TiRuCoGa (space group F-43m) (at 2 GPa) was studied in BEEF-vdW, where its average volume per atom equals 13.2 Å^3/atom.
Within DFT-r2SCAN, MgB2SeS3 (space group Cm) (+2.25% biaxial strain in the (100) plane) (remark: without LO-TO splitting) is found to have a highest Γ-point phonon frequency of 754 cm-1.
CsK2Cl3 (space group P-3m1) was studied in DFT (LDA) (remark: doubtful: it includes the strain energy of another functional's geometry), where its ΔH_f equals -2.10 eV per atom.
GaAlSSe2 (space group Cc) (-3% biaxial strain in the (001) plane) was studied in DFT-HSE06, where its calculated direct band gap equals 3.258 eV, its total energy per atom referenced to zero strain equals 11.74 meV per atom and its mean in-plane stress σ_∥ (positive = tensile) equals -2.801 GPa.
Within PET-OMat-S (machine-learned potential), rock-salt AlP (space group Fm-3m) is found to have an average volume per atom of 16.2 Å^3/atom.
beta-BeO (under 10 GPa pressure) was studied in DFT-r2SCAN, where its lattice parameter along the a axis equals 4.536 Å, its c-axis length equals 2.655 Å, its density equals 3.041 g/cm3, its average nearest-neighbor distance ⟨d_NN⟩ equals 1.591 Å, its minimum distance from Be to its nearest neighbors equals 1.591 Å and its maximum distance from Be to its first-shell neighbors equals 1.649 Å. When BeO (beta, tetragonal, P42/mnm) at ambient pressure is measured, the density is 2.69 g/cm³. When BeO (β, P42/mnm) at ambient pressure is measured, a = 4.75, c = 2.74 Å (high-temperature phase, prepared at 2100 C, X-ray diffraction).
Within DFT (LDA), ZrTiAs (space group I4/mmm) is found to have a DOS within ~0.4 eV of E_F of 0.641 states/eV per atom.
InGa3Te3Se (space group P3m1) (+1.5% biaxial strain in the (0001) plane) was studied in DSH, where its calculated E_gap equals 1.23 eV.
Within DFT-PBEsol, C38-type MnAlGe (under 15 GPa pressure) is found to have a lowest q = 0 optical phonon frequency ν_opt (minus sign if imaginary) of 138.7 cm-1.
Cs3Rb3Cl2Br4 (space group C2) was studied in vdW-DF2, where its average volume per atom equals 44.5 Å^3/atom.
V2MoO8 (space group Cmm2) (ε_[010] = -1.5%, uniaxial) was studied in LAK, where its calculated E_gap equals 1.48 eV.
Within DFT (LDA), Sr2TeI2 (space group P-3m1) (under biaxial strain of +2% in the (0001) plane) is found to have a calculated direct band gap of 3.018 eV.
Na2O (space group P42/mnm) was studied in ωB97X, where its calculated direct band gap equals 7.010 eV.
ScBiSe (space group P4/nmm) was studied in DFT-r2SCAN, where its DOS within ~0.4 eV of E_F equals 0.483 states/eV per atom and its max. Γ phonon freq. (computed cell) equals 227.6 cm-1.
Within BEEF-vdW, CaAg2Ga4 (space group I4/mmm) is found to have an average volume per atom of 20.5 Å^3/atom.
TiSi2C3 (space group I-4m2) (+1.5% [001] uniaxial strain, lateral dimensions fixed) was studied in DFT-PBEsol, where its total energy per atom referenced to zero strain equals 2.395 meV per atom and its uniaxial stress (+ tensile, − compressive) equals 4.869 GPa.
B1 NbC was studied in DFT-PBEsol, where its DOS within ~0.4 eV of E_F equals 0.358 states/eV per atom.
SrRhP (space group P63/mmc) was studied in DFT-PBEsol, where its average volume per atom equals 20.9 Å^3/atom.
CaZrPd2 (space group P4/mmm) was studied in DFT-PBEsol, where its average volume per atom equals 20.0 Å^3/atom.
Within HSEsol, GaAl4PSb4 (space group R3m) (+3% equibiaxial strain in (0001), other strain components zero) is found to have a calculated direct band gap of 0.575 eV.
Within r²SCAN+rVV10, LiFe2IO6 (space group R3) is found to have an average volume per atom of 11.2 Å^3/atom.
TiIrCoAl (space group F-43m) was studied in PBEsol+SOC (remark: doubtful: the average over energy may be far from the value at the Fermi level itself, and can even change the other way), where its DOS within ~0.2 eV of E_F equals 0.390 states/eV per atom.
Within TM, Au2In2SnSb (space group P-4m2) is found to have a DOS within ~0.2 eV of E_F of 0.395 states/eV per atom.
Nb2TiSiC4 (space group P3m1) (shear strain of +4.5% between the [1-100] and [0001] directions) was studied in DFT-PBEsol, where its lowest q = 0 optical phonon frequency ν_opt (minus sign if imaginary) equals 81.74 cm-1.
Within MGGAC, Ga2InAsS3 (space group Cm) is found to have a calculated E_gap of 1.66 eV.
Within PET-MAD-S 1.6 (machine-learned potential), Sn2GeSi2 (space group R-3m) (under biaxial strain of +1.6% in the (0001) plane) is found to have an average volume per atom of 26.8 Å^3/atom.
Cr5Pt (space group Cmmm) was studied in DFT-PBEsol (remark: doubtful), where its K_0 equals 204 GPa.
TiRuIrPt (space group Pmmm) was studied in AM05, where its average volume per atom equals 14.1 Å^3/atom.
Within DFT-PBEsol, MgZnSi2O6 (space group I222) is found to have a hole conductivity effective mass (directional harmonic mean) of 2.501 mₑ, a max. Γ phonon freq. (computed cell) of 1102 cm-1 and an energy of mixing ΔE_mix (reference states: ZnSiO3 and MgSiO3, both in space group Ibam) of -3.669 meV per atom.
Sc7InN8 (space group Cmmm) was studied in r²SCAN+rVV10, where its m_e* equals 0.30 mₑ.
Within SG4, LiSr2CuO4 (space group P4/mmm) is found to have an average volume per atom of 13.0 Å^3/atom.
Hg2SeTe (space group R3m) (under biaxial strain of +1.5% in the (11-20) plane) was studied in PET-OMat-S (machine-learned potential), where its average volume per atom equals 34.5 Å^3/atom.